Calculations on the neutral complex [Hf(C5H7NO4)(OH)2(H2O)2] in water (distorted pentagonal bipyramidal, singlet, ligand bound by 1 amine N and 2 carboxyl O; ligand, in any protonation state: L-glutamate) with ωB97M-V/SMD//B3LYP-D4 with no outer waters yield a highest Wiberg bond order from Hf to water of 0.34.